First-principles data

Crystal  System  Functional  Remark  Result
V_O–H pair near the Al2O3/GaN(0001) heterointerface  GaN(0001)/a-Al2O3, Ga face, interface 1, distance 1.1 Å into a-Al2O3  HISS  one site in one model; one charge is only metastable; includes a wider rearrangement of the stack; the same calculation in HSE06 missed its lab check  (+1/0) charge transition level above the VBM of GaN 4.41 eV
F_N near the interface of the Si3N4-capped polar faces of GaN  6.1 Å inside GaN from interface 1, Si3N4/GaN on the (0001) Ga face  HSE  one site in one model; a metastable level; this method missed its lab check  (+2/+1) charge transition level above the VBM of GaN 2.88 eV; (+1/0) charge transition level above the VBM of GaN 2.32 eV
an O vacancy near the interface of Al2SiO5 on GaN(0001)  1.1 Å into the amorphous Al2SiO5 from interface 2, the N face, (000-1), of GaN against Al2SiO5, at a site bonded to 2 Al + 1 Si  r²SCAN  one site in one model; a lower structure may be missing; the same calculation in HSE06 missed its lab check  (+2/0) charge transition level above the VBM of GaN 1.85 eV
an N vacancy near the interface of SiO2 on the polar faces of GaN  3.2 Å into the GaN from interface 2, the N face, (000-1), of GaN against SiO2, at a site bonded to 4 Ga  HSE  one site in one model; a metastable level; not converged with the cell's size; this method missed its lab check  (+3/+2) charge transition level above the VBM of GaN 0.94 eV; energy from the +3/+2 defect transition level up to the GaN CBM 2.27 eV; Fermi level above the amorphous SiO2 VBM at which charge states +3 and +2 have equal formation energy 2.00 eV; trap level (+3/+2) below EC of a-SiO2 5.47 eV; (+2/+1) charge transition level above the VBM of GaN 0.80 eV; energy from the +2/+1 defect transition level up to the GaN CBM 2.42 eV